a-In–Ga–Zn–O with cation ratio In:Ga:Zn = 3:1:1, Ga atom (with a share of the trapped electrons; neighbours O at 1.86, 1.88 and 1.95 Å; nearest metal Zn at 2.34 Å; 2.62 Å from the defect) at interstitial H (charge -1; as a hydroxyl; nearest metals Zn at 2.3 Å, Zn at 2.4 Å, Ga at 2.5 Å, Ga at 2.6 Å and In at 2.6 Å) by HSE06 ΔSCF on r²SCAN geometries (remark: not checked against measurements; a learned potential made the glass; it may ionize in a larger cell; metals trap two of the electrons, and in HSE06 such forms are almost never as stable as charge +1; without the cell's charged background, about 0.2 eV higher per unit of positive charge) → Ga 2p core-level binding energy shift relative to the Ga average in the defect-free film -0.75 eV